Computed values

According to r2SCAN+D3(BJ), neutral V_S (site 3 of 4) in CdZnSSe [#160] (48-atom cell, chemical potentials of the pure elements) has a defect formation energy of 2.78 eV.

At the GGA-PBEsol level, neutral Ta_Nb in HfTa₄Nb₂C₇ [#12] (28-atom cell, chemical potentials of the pure elements) shows a defect formation energy of -0.11 eV.

At the SG4 level, neutral V_Na (site 1 of 2) in C14 Laves phase Na₂Ba (Ba-rich environment, 36 atoms per supercell) (remark: doubtful: it includes the strain energy of another functional's geometry) shows a defect formation energy of 0.62 eV.

According to r²SCAN, neutral V_In (7-fold site) in Rh₃In₄ [#166] (Rh-rich environment, 28 atoms per supercell) has a defect formation energy of 1.92 eV.

At the HSE level, neutral V_Bi in Ba₅Bi₂P [#2] (32-atom cell, chemical potentials of the pure elements) (remark: doubtful: it includes the strain energy of another functional's geometry) shows a defect formation energy of 3.33 eV.

At the SevenNet-0 (machine-learned potential) level, neutral Hᵢ in Ba₄SrSn₃O₁₂ [#229] (40-atom cell, chemical potentials of the pure elements) shows a defect formation energy of -1.73 eV.

According to HSE, neutral V_As in ScNi₄As₂ [#136] (28-atom cell, chemical potentials of the pure elements) (remark: doubtful: it includes the strain energy of another functional's geometry) has a defect formation energy of 3.19 eV.

According to r2SCAN+rVV10, neutral Sc_Ge in ScFeGe [#129] (24-atom cell, chemical potentials of the pure elements) has a defect formation energy of 3.48 eV.

At the MACE-MPA-0+D3(BJ) (machine-learned potential) level, a neutral Cu vacancy in Cu4Hf3Sn4 [I-42m] (33-atom cell, from the pure elements) shows a defect formation energy of 0.94 eV.

According to HSE, neutral V_Cs in Cs₂UO₂Cl₄ (cesium uranyl chloride) [#12] (36-atom cell, chemical potentials of the pure elements) (remark: doubtful: it includes the strain energy of another functional's geometry) has a defect formation energy of 6.25 eV.

At the r²SCAN level, a neutral Ta vacancy (8-fold site) in Ta5Si3N [P63/mcm] (36-atom cell, from the pure elements) shows a defect formation energy of 1.44 eV.

According to PET-OMat-S+D3(BJ) (machine-learned potential), a neutral S vacancy (site 1 of 2) in HgZn4S2Te3 [R3m] (40-atom cell, from the pure elements) has a defect formation energy of 3.44 eV.

According to BLYP, neutral V_Mg (8-fold site) in Mg₄Sc₅Au [#123] (40-atom cell, chemical potentials of the pure elements) (remark: doubtful: it includes the strain energy of another functional's geometry) has a defect formation energy of 1.52 eV.

According to HSE, neutral V_C (next to 4 Mo and 2 W) in ordered W₀.₂₅Mo₀.₇₅C [#31] (32-atom cell, chemical potentials of the pure elements) (remark: doubtful: it includes the strain energy of another functional's geometry) has a defect formation energy of 2.68 eV.

According to optB86b-vdW, a neutral N interstitial in 1T-PtSe2 [P-3m1] (27-atom cell, Se-rich) (remark: doubtful: it includes the strain energy of another functional's geometry) has a defect formation energy of 2.86 eV.

According to GGA-PBEsol, neutral Cd_Zr in CdZrF₆ (cadmium hexafluorozirconate) [#225] (32-atom cell, chemical potentials of the pure elements) has a defect formation energy of 13.58 eV.

According to WC, neutral V_Cu in BaCuAs [#198] (24-atom cell, chemical potentials of the pure elements) (remark: doubtful: it includes the strain energy of another functional's geometry) has a defect formation energy of 0.62 eV.

At the PET-OMat-S+D3(BJ) (machine-learned potential) level, neutral Nb_I in NbVI₆ [#162] (24-atom cell, chemical potentials of the pure elements) shows a defect formation energy of 3.89 eV.

According to r²SCAN, neutral Au_Ag (next to 3 Ag, 6 Au and 3 In) in Au₅Ag₄In₃ [#8] (36-atom cell, chemical potentials of the pure elements) has a defect formation energy of -0.03 eV.

According to GGA-PBEsol, neutral S_W in Ta₂WMoS₈ [#156] (48-atom cell, chemical potentials of the pure elements) (remark: doubtful: it includes the strain energy of another functional's geometry) has a defect formation energy of 5.97 eV.

According to r²SCAN, a neutral Ga vacancy (site 1 of 2) in CaGa4 [P-1] (25-atom cell, Ga-rich) has a defect formation energy of 0.63 eV.

At the vdW-DF-cx level, neutral Cu_Si in Cu₂PdSiTe₄ [#121] (32-atom cell, chemical potentials of the pure elements) (remark: doubtful: it includes the strain energy of another functional's geometry) shows a defect formation energy of 0.77 eV.

According to r²SCAN, a neutral Mg vacancy in MgY2S4 [Cmc21] (28-atom cell, from the pure elements) (remark: doubtful: it includes the strain energy of another functional's geometry) has a defect formation energy of 6.03 eV.

According to r²SCAN, neutral V_Se (site 1 of 3) in ordered CdS₀.₅Se₀.₅ [#25] (32-atom cell, chemical potentials of the pure elements) has a defect formation energy of 2.93 eV.

At the MS1 level, neutral V_As (site 4 of 4) in In₅AlP₂As₄ [#156] (48-atom cell, chemical potentials of the pure elements) (remark: doubtful: it includes the strain energy of another functional's geometry) shows a defect formation energy of 2.65 eV.

At the r²SCAN level, a neutral Pd vacancy in ZrPd2Sb [P63/mmc] (32-atom cell, from the pure elements) shows a defect formation energy of 0.94 eV.

At the GGA-PBEsol level, neutral V_P in SrPt₃P [#6] (30-atom cell, chemical potentials of the pure elements) shows a defect formation energy of 2.61 eV.

According to GGA-PBEsol, neutral Oᵢ in Ir₄Zn₃Si [#139] (32-atom cell, chemical potentials of the pure elements) has a defect formation energy of 1.53 eV.

According to r2SCAN+rVV10, neutral V_N in Ti₃AuN [#221] (35-atom cell, chemical potentials of the pure elements) (remark: doubtful: it includes the strain energy of another functional's geometry) has a defect formation energy of 4.92 eV.

According to GGA-PBEsol, a neutral Al-on-Zr antisite in Zr2Co2Al [P4/mbm] (30-atom cell, from the pure elements) has a defect formation energy of 0.73 eV.

According to HSE, neutral V_Nb (next to 4 Mn and 10 Nb) in Nb₅Mn [#123] (Nb-rich environment, 24 atoms per supercell) (remark: doubtful: it includes the strain energy of another functional's geometry) has a defect formation energy of 4.26 eV.

According to GGA-PBEsol, neutral Zn_Rh (4-fold site) in La₂Rh₃ZnGe₄ [#115] (30-atom cell, chemical potentials of the pure elements) has a defect formation energy of 0.26 eV.